Computed values

crystal; space group; system; functional; average distance d_avg from Al to the 12 nearest atoms [angstrom]
AlAg; Pmma; 3 + 3 superlattice; DFT-r2SCAN; 2.839
AgCu3Ni2AlSn; #25; superlattice, 2/2 stacking; DFT-r2SCAN; 2.624